{"formula": "double perovskite Cs2AgGaBr6", "sg": "Fm-3m, cubic", "xc": "r2SCAN+rVV10", "density [g/cm³]": 4.96, "energy above competing phases [meV/atom]": 40, "cohesive energy [eV/atom]": 2.98}